When HfCl4 adsorbed on a full inhibitor layer of HCOOH (bound by HCOOH → CHO2* + ½ H2; 7.4 per nm²) on bare W(110) (1.48 nm² cell, gas at 10 Pa) is calculated with transition-state theory on r2SCAN+rVV10 (remark: not checked against measurements; with estimated vibrations), the log10 of the equilibrium fractional coverage by the intact molecule at 250 °C, ignoring reactions is 0.0.
When HfCl4 adsorbed on a full inhibitor layer of acetic acid (bound by AcOH + OH* → C2H3O2* + H2O; 3.4 per nm²) on amorphous WO3 with 4.1 OH/nm² (model of the native oxide on W) (10 Pa gas pressure, 1.46 nm² cell) is calculated with transition-state theory on r2SCAN+rVV10 (remark: not checked against measurements; one patch of a glass that a learned potential made; with estimated vibrations), the log10 of the equilibrium fractional coverage by the intact molecule at 250 °C, ignoring reactions is -0.9.
We ran transition-state theory on optB88-vdW//r2SCAN+rVV10 on HfCl4 adsorbed on a full inhibitor layer of benzotriazole (bound by benzotriazole + OH* → C6H4N3* + H2O; 2.1 per nm²) on amorphous SiO2 surface with an OH density of 4.1 nm⁻² (10 Pa gas pressure, 1.45 nm² cell) (remark: not checked against measurements; one patch of a glass that a learned potential made; the slab has a lower form; with estimated vibrations) and found that its log10 of the equilibrium fractional coverage by the intact molecule at 250 °C, ignoring reactions is -1.8.
We ran transition-state theory on ωB97M-V//r2SCAN+rVV10 on MoO2Cl2 adsorbed on a full inhibitor layer of ethanethiol (bound by EtSH + OH* → C2H5S* + H2O; 4.5 per nm²), less one molecule per cell, on amorphous Al2O3 surface with an OH density of 7.2 nm⁻² (10 Pa gas pressure, 1.11 nm² cell) (remark: not checked against measurements; one patch of a glass that a learned potential made; the slab has a lower form; with estimated vibrations) and found that its log10 of the equilibrium fractional coverage by the intact molecule at 400 °C, ignoring reactions is -5.4.
When (cyclopentadienyl)trimethoxohafnium adsorbed on a full inhibitor layer of acetic acid (bound by AcOH + NH2* → C2H3O2* + NH3; 4.3 per nm²) on non-crystalline Si3N4 with 4.3 surface NH2 and 4.3 surface NH per square nanometer (10 Pa gas pressure, 1.16 nm² cell) is calculated with transition-state theory on ωB97M-V//r2SCAN+rVV10 (remark: not checked against measurements; one patch of a glass that a learned potential made; the slab has a lower form; with estimated vibrations), the log10 of the equilibrium fractional coverage by the intact molecule at 250 °C, ignoring reactions is -11.1.
We ran transition-state theory on r2SCAN+rVV10 on (ethylcyclopentadienyl)(pyrrolyl)ruthenium adsorbed on a full inhibitor layer of aniline (bound by aniline → C6H6N* + ½ H2; 1.9 per nm²), less one molecule per cell, on clean (0001) surface of ruthenium (10 Pa gas pressure, 1.57 nm² cell) (remark: not checked against measurements; with estimated vibrations) and found that its log10 of the equilibrium fractional coverage by the intact molecule at 250 °C, ignoring reactions is 0.0.
When tetrakis(ethylmethylamido)hafnium adsorbed on a full inhibitor layer of acetic acid (bound by AcOH + OH* → C2H3O2* + H2O; 6.7 per nm²), less one molecule per cell, on amorphous HfO2 surface with an OH density of 6.7 nm⁻² (10 Pa gas pressure, 1.19 nm² cell) is calculated with transition-state theory on HSE06-D3(BJ)//r2SCAN+rVV10 (remark: not checked against measurements; crowded by its periodic images; one patch of a glass that a learned potential made; with estimated vibrations), the log10 of the equilibrium fractional coverage by the intact molecule at 250 °C, ignoring reactions is -11.8.
When tricarbonyl(trimethylenemethane)ruthenium adsorbed on a full inhibitor layer of 1-hexyne (bound by BuCCH → C6H9* + ½ H2; 6.1 per nm²) on clean (111) surface of copper (10 Pa gas pressure, 1.48 nm² cell) is calculated with transition-state theory on rev-vdW-DF2//r2SCAN+rVV10 (remark: not checked against measurements; with estimated vibrations), the log10 of the equilibrium fractional coverage by the intact molecule at 250 °C, ignoring reactions is -12.2.
We ran transition-state theory on optB88-vdW//r2SCAN+rVV10 on CF3COOH adsorbed on bare TiN(100) (1.16 nm² cell, gas at 10 Pa) (remark: not checked against measurements) and found that its log10 of the equilibrium fractional coverage by the intact molecule at 250 °C, ignoring reactions is -0.3.
We ran transition-state theory on r2SCAN+rVV10 on bis(ethylcyclopentadienyl)ruthenium adsorbed on a full inhibitor layer of (dimethylamino)trimethylsilane (bound by SiMe3(NMe2) → SiC5H14N* + ½ H2; 2.0 per nm²) on bare Mo(110) (1.54 nm² cell, gas at 10 Pa) (remark: not checked against measurements; the adsorbed precursor has a lower state, perhaps behind a barrier; with estimated vibrations) and found that its log10 of the equilibrium fractional coverage by the intact molecule at 250 °C, ignoring reactions is -7.7.